{"compound": "Y4RuCu2Zn", "space_group": "R-3m", "system": "(11-20) surface, 7.3 Å film", "method": "r2SCAN+D3(BJ)", "remark": "doubtful: it includes the strain energy of another functional's geometry", "surface energy [J/m2]": 1.45}
{"compound": "tetragonal Ti₂Pt₂GaSb(110) surface", "space_group": "I4̄2d, tetragonal", "system": "6.4 Å slab", "method": "DFT (PBEsol)", "surface energy [J/m2]": 1.84}
{"compound": "monoclinic Sr₂PdGe₂(010) surface", "space_group": "C2/m, monoclinic", "system": "8.8 Å slab", "method": "SevenNet-l3i5 (machine-learned potential)", "surface energy [J/m2]": 0.63}
{"compound": "monoclinic BaCF(010) surface", "space_group": "C2/m, monoclinic", "system": "10.8 Å slab", "method": "PET-MAD-S 1.6 (machine-learned potential)", "surface energy [J/m2]": 0.58}
{"compound": "monoclinic ordered GeS₀.₅Te₀.₅(010) surface", "space_group": "P2₁/m, monoclinic", "system": "6.0 Å slab", "method": "HISS", "remark": "doubtful: it includes the strain energy of another functional's geometry", "surface energy [J/m2]": 0.29}
{"compound": "tetragonal Ag₄TeO₅(001) surface", "space_group": "I4/m, tetragonal", "system": "5.9 Å slab", "method": "DFT (PBEsol)", "surface energy [J/m2]": 0.75}
{"compound": "monoclinic CoPd₂(001) surface", "space_group": "C2/m, monoclinic", "system": "5.9 Å slab", "method": "HSE03", "remark": "doubtful: it includes the strain energy of another functional's geometry", "surface energy [J/m2]": 1.03}
{"compound": "Ba2Sr2P2O", "space_group": "I4/mmm", "system": "(100) surface, 4.8 Å film", "method": "DFT (PBEsol)", "surface energy [J/m2]": 0.57}
{"compound": "hexagonal YbAuIn(101̄0) surface", "space_group": "P6̄2m, hexagonal", "system": "13.5 Å slab", "method": "r2SCAN meta-GGA", "surface energy [J/m2]": 1.07}
{"compound": "monoclinic MgPt₂Si₂(010) surface", "space_group": "C2/m, monoclinic", "system": "10.3 Å slab", "method": "r2SCAN+SOC", "surface energy [J/m2]": 2.12}
{"compound": "orthorhombic Ca₂Pd₂Cu(100) surface", "space_group": "Fdd2, orthorhombic", "system": "9.6 Å slab", "method": "vdW-DF-cx", "remark": "doubtful: it includes the strain energy of another functional's geometry", "surface energy [J/m2]": 1.35}
{"compound": "monoclinic Y₂Zr₂N₃(001) surface", "space_group": "C2/m, monoclinic", "system": "11.1 Å slab", "method": "LDA (VWN)", "remark": "doubtful: it includes the strain energy of another functional's geometry", "surface energy [J/m2]": 1.95}
{"compound": "orthorhombic Al₅P₂AsSb₂(100) surface", "space_group": "Imm2, orthorhombic", "system": "8.2 Å slab", "method": "PBEsol+D3", "remark": "doubtful: it includes the strain energy of another functional's geometry", "surface energy [J/m2]": 0.91}
{"compound": "hexagonal Y₃Rh₂Au₃(101̄0) surface", "space_group": "P6̄2m, hexagonal", "system": "12.3 Å slab", "method": "HSE06 hybrid DFT", "remark": "doubtful: it includes the strain energy of another functional's geometry", "surface energy [J/m2]": 1.46}
{"compound": "Ag7Cu", "space_group": "Cmmm", "system": "(100) surface, 15.5 Å film", "method": "EAM (force field)", "surface energy [J/m2]": 1.05}
{"compound": "orthorhombic Cu₂SiS₃(010) surface", "space_group": "Fdd2, orthorhombic", "system": "5.5 Å slab", "method": "DFT (PBEsol)", "surface energy [J/m2]": 0.43}
{"compound": "trigonal LiLuSTe(112̄0) surface", "space_group": "P3m1, trigonal", "system": "6.1 Å slab", "method": "r2SCAN meta-GGA", "surface energy [J/m2]": 0.69}
{"compound": "YCuOSe", "space_group": "P4/nmm", "system": "(100) surface, 3.8 Å film", "method": "SevenNet-0 (machine-learned potential)", "surface energy [J/m2]": 0.57}
{"compound": "FrZnAs", "space_group": "P-6m2", "system": "(11-20) surface, 6.4 Å film", "method": "DFT (PBEsol)", "surface energy [J/m2]": 0.34}
{"compound": "orthorhombic AuIn(001) surface", "space_group": "Cmcm, orthorhombic", "system": "10.7 Å slab", "method": "DFT (PBEsol)", "surface energy [J/m2]": 0.92}
{"compound": "ZrNbCAs", "space_group": "P-3m1", "system": "(11-20) surface, 8.4 Å film", "method": "optB88-vdW", "remark": "doubtful: it includes the strain energy of another functional's geometry", "surface energy [J/m2]": 2.35}
{"compound": "rhombohedral BaCaBiBr(101̄1) surface", "space_group": "R3̄m, rhombohedral", "system": "9.0 Å slab", "method": "HSE06 hybrid DFT", "surface energy [J/m2]": 0.42}
{"compound": "MnFe2Pt", "space_group": "I4/mmm", "system": "(100) surface, 7.2 Å film", "method": "MS1", "remark": "not the ground state; doubtful: it includes the strain energy of another functional's geometry", "surface energy [J/m2]": 2.05}
{"compound": "L21 TbPd₂Sn(110) surface", "system": "9.5 Å slab", "method": "PET-OMat-S (machine-learned potential)", "surface energy [J/m2]": 0.81}